With DFT-PBE, we obtain for K2CdPbPSb (Pm) (1 + 1 superlattice) a mean bond length at the Pb site for 3-fold coordination of 2.930 angstrom and a mean bond length at the Cd site for 3-fold coordination of 2.714 angstrom.